crystal, space group, theory, remark, result
Ga1 In1 Ti2, "P4/mmm, no. 123", r2SCAN, "metallic, and in good metals electrons carry most of the heat", electronic thermal conductivity from the Wiedemann–Franz law at 300 K 43 W/m·K; Pugh ratio (K/G) 1.69; longitudinal sound velocity 5.53 km/s; shear sound velocity 3.18 km/s; average elastic wave velocity vm 3.53 km/s; Debye temperature 407 K; minimum lattice contribution to the thermal conductivity 0.99 W/m·K
Ta2 Tc1, "I4/mmm, no. 139", r2SCAN, -, ε2^inter(3 eV) 28; ε2^inter(5 eV) 14
Ge1 Ir1 O6 Pd1, "P3̄1c, no. 163", r2SCAN, -, abs(CQ) for O 7.36 MHz; O NQR frequency ν_NQR (highest line) 2.11 MHz
C₈H₁₅F₆N₂P, "P2₁/m, no. 11", r²SCAN+rVV10, -, dNN(C–H) 1.07 Å; dNN(C–N) 1.33 Å; dNN(P–F) 1.62 Å
Al1 Mg1 S4 Ti1, "Imma, no. 74", r2SCAN, -, abs(CQ) for Al 1.24 MHz; Al NQR frequency ν_NQR (highest line) 0.348 MHz; principal component of the electric field gradient at the titanium site 7.12 ×10²¹ V/m²; asymmetry parameter of the electric field gradient at Ti 0.63; abs(CQ) for Ti 42.5 MHz; Ti NQR frequency ν_NQR (highest line) 8.73 MHz
C3 Hf2 Sc2, "C2/m, no. 12", r2SCAN, -, elastic stiffness constant C44 112 GPa; elastic stiffness constant C55 101 GPa; elastic stiffness constant C66 128 GPa; elastic stiffness constant C15 -1.9 GPa; elastic stiffness constant C25 -3.0 GPa; elastic stiffness constant C35 -7.0 GPa
Au1 Mg11 Y1, "C2/m, no. 12", r2SCAN, -, plasma energy 4.33 eV; rms band velocity at the Fermi level 6.54 ×10⁵ m/s; ρλ 18.5 ×10⁻¹⁶ Ω m²; min. plasma freq. 3.99 eV; maximum plasma frequency 4.92 eV; resistivity × MFP along the best axis 15.0 ×10⁻¹⁶ Ω m²
F7 Rb2 W1, "Pmn2₁, no. 31", r²SCAN+U, -, μ0M 0.064 T
Ca3 In9 Pd2, "Immm, no. 71", r2SCAN, -, real part of the dielectric function at 633 nm -6.4; imaginary dielectric function ε2(633 nm) 22
Ga1 In1 S3 Te1 Zn1, "P1, no. 1", r²SCAN+rVV10 shifted to the HSE06 gap, -, "calculated absorption onset relative to the band gap 0.18 eV; threshold energy for direct absorption of 10 per micrometer 3.32 eV; α_dir(589 nm) 0.00 per μm; ideal solar cell efficiency η (thickness L = 0.5 μm, direct absorption) 10.7 %"
C2 P1 S1 Ti4, "P6̄m2, no. 187", r2SCAN, -, ε2^inter(3 eV) 12; ε2^inter(5 eV) 11
La2SiTe, P63/mmc, r²SCAN+rVV10, -, principal component of the electric field gradient at the tellurium site 0.90 ×10²¹ V/m²; asymmetry parameter of the electric field gradient at Te 0.00
Cu1 Pa1 Se4 Tl1, "P2₁/m, no. 11", r²SCAN+rVV10, -, E_f -0.96 eV atom⁻¹
Ni2 O7 P1 V1, "Cm, no. 8", r²SCAN+U shifted to the HSE06 gap, -, "threshold energy for direct absorption of 1 per micrometer 3.80 eV; calculated absorption onset relative to the band gap 0.14 eV; threshold energy for direct absorption of 10 per micrometer 3.88 eV; α_dir(589 nm) 0.00 per μm; ideal solar cell efficiency η (thickness L = 0.5 μm, direct absorption) 0.2 %"
Al1 Ge2 Y3, "Pnma, no. 62", r2SCAN, -, density of states at the Fermi level 0.45 per eV per atom
C3 S3 Ti4 W2, "C2/c, no. 15", r2SCAN, -, Ti 3d partial density of states at the Fermi level per eV per Ti atom 0.61; W 5d partial density of states at the Fermi level per eV per W atom 0.53; C 2p partial density of states at the Fermi level per eV per C atom 0.056; S 3p partial density of states at the Fermi level per eV per S atom 0.087